At the DFT (r2SCAN) level, Sc3HfIrPt3BiSb3 (R3m) shows an elastic shear modulus of 60 GPa and an elastic modulus of 156 GPa.

At the DFT (r2SCAN) level, the Sc$_{3}$N (10-14) surface (P-3m1) shows a surface energy per unit area of 1.3 J m⁻².

At the r2SCAN+rVV10 level, AuGe$_{2}$SiAs$_{3}$ (R3m) shows a formation energy per atom of 0.1 eV/atom.

At the DFT (r2SCAN) level, GeMo2N4 (Amm2) shows a computed E$_{gap}$ of 0.0 eV.

According to r2SCAN+rVV10, NbP$_{2}$ (P2$_{1}$/c) (non-spin-polarized) has a V/N of 16 Å³ per atom.

At the DFT (r2SCAN) level, K$_{4}$SeSCO$_{3}$ (P3m1) shows a bulk elastic modulus of 21 GPa.

According to r2SCAN+rVV10, syngenite K$_{2}$Ca(SO$_{4}$)$_{2}$·H$_{2}$O has a bulk elastic modulus of 43 GPa.

At the r2SCAN fit to orders level, FeLaO$_{3}$ perovskite (Pnma) (transition: Néel) shows a MFA antiferromagnetic transition temperature T_N by energy-mapping analysis of 1129 K, a Weiss temperature θ from a fit to spin-configuration energies of -1313 K, a magnon bandwidth W from a fit to the energies of magnetic configurations of 120 meV and a spin-wave speed c from a spin model fitted to the energies of magnetic orderings of 41.1 km s⁻¹. In experiments on it, the Curie-Weiss temperature is -2000 K (very approximate, Curie-Weiss law poorly obeyed).

At the r2SCAN+rVV10 level, MgNi4S5 (I-4) shows a computed smallest valence-to-conduction band separation at the same k-point of 0.39 eV.

At the DFT (r2SCAN) level, Ga2Ge7 (Cmc21) shows a V/N of 23 Å³ per atom.

According to DFT (r2SCAN), Sn$_{3}$In$_{2}$Si$_{2}$ (P1) has a magnetic moment of 0.0 μB/atom.

At the DFT (r2SCAN) level, the (001) surface of Y3CuTe5 (Cm) (remark: may be polar) shows a surface energy per unit area of 0.4 J m⁻².

At the r2SCAN+U level, the (10-17) surface of LaCuO3 (R-3c) (remark: may be polar) shows a surface energy per unit area of 1.4 J m⁻².

According to optB86b-vdW, CO$_{2}$ (P2$_{1}$2$_{1}$2$_{1}$) has a crystal density of 2.15 g/cm3 and a formation energy with respect to competing phases of 271 meV/atom. Experimentally, CO2 (solid, Pa-3) has a density of 1.563 g/cm³ (dry ice).

At the r2SCAN+rVV10 level, BiLa$_{3}$S$_{3}$ (R3c) shows a magnetic moment of 0.0 μB/atom.

At the r2SCAN+rVV10 level, MoPtS$_{4}$ (P6$_{3}$/mmc) shows a formation energy per atom of -0.6 eV/atom.

According to DFT-PBEsol, CrTiGe (P-62m) has a crystal density of 6.80 g/cm3, a formation energy with respect to competing phases of 73 meV/atom and an electronic DOS g(E$_{F}$) of 0.86 per eV per atom.

According to the RPA on formation and cohesion (on r2SCAN's orbitals), Co9S8 (Fm-3m) has a cohesive energy in the random-phase approximation of 3.91 eV/atom. In the lab, it shows a cohesive energy of 4.23 eV per atom.

According to DFT (r2SCAN), Al$_{2}$CoCr$_{4}$B$_{4}$ (Immm) has a crystal density of 5.91 g/cm3, an atomization energy per atom of 5.04 eV/atom and an electronic DOS g(E$_{F}$) of 0.339 per eV per atom.

According to PBEsol+DMFT at 600 K with a fixed double counting, VTaS$_{6}$ (Pm) (double counting: fixed, bands: pbesol, kelvin: 600) has a relative DMFT spectral weight of the magnetic ions at the poorer gap edge (taken as 0 for no gap or a gap set by a wide band) of 0.00 %.

According to r2SCAN+rVV10, PdSiSe$_{3}$ (Cmmm) has a formation energy per atom of -0.4 eV/atom.

At the r2SCAN+U level, Al$_{2}$Fe$_{2}$Co$_{5}$Li$_{5}$O$_{14}$ (P2/m) shows a crystal density of 4.85 g/cm3 and a formation energy with respect to competing phases of 26 meV/atom.

According to DFT (r2SCAN), NbZnN (Pm) has a V/N of 12 Å³ per atom.

At the DFT (r2SCAN) level, Zn$_{3}$CuO$_{3}$ (Cm) shows a formation energy per atom of -1.3 eV/atom.